Computed values

antimonselite (Sb2Se3), B substitutional on Se (B_Se), Wyckoff position 4c, coordinated by 5 Sb at an average distance of 3.00 Å by r2SCAN+rVV10 → distance from the B atom to its nearest neighbour, Se (charge -1) 2.03 Å, displacement of the B atom from the lattice site (charge -1) 2.75 Å, distance from the B atom to its nearest neighbour, Sb (charge -3) 2.27 Å, displacement of the B atom from the lattice site (charge -3) 0.47 Å